{"formula": "Cu₂HgSnSe₂S₂", "sg": "Fmm2, #42", "xc": "HSE06 hybrid DFT", "remark": "doubtful: it includes the strain energy of another functional's geometry", "mixing energy relative to Cu₂HgSnSe₄ and Cu₂HgSnS₄ in the I-42m structure [meV atom⁻¹]": 6.577}
{"formula": "Cu₂HgSnSeS₃", "sg": "Cm, #8", "xc": "GGA-PBEsol", "mixing energy relative to Cu₂HgSnSe₄ and Cu₂HgSnS₄ in the I-42m structure [meV atom⁻¹]": 2.193}